| compound | space group | case | theory | average DOS within approximately ±0.2 eV of the Fermi level [states/eV per atom] |
|---|---|---|---|---|
| AgZn4 | C2/m | (110) surface, 10.5 Å film | DFT (LDA) | 0.288 |